Simulation summary

| Formula | Symmetry | Theory | Result |
|---|---|---|---|
| Li8TcO6 | No. 148 | r²SCAN shifted to the HSE06 gap | ordinary refractive index at 589 nm 1.88; refractive index nc at 589 nm 1.92 |
| TiMnIrSi | No. 216 | r2SCAN | volume 12.7 Å^3/atom |
| Ta4BTe8 | No. 55 | r²SCAN+rVV10 | DOS at the Fermi level (SOC included) 0.26 per eV per atom |
| hcp Ho | - | r2SCAN | Fermi-level density of states 0.85 per eV per atom |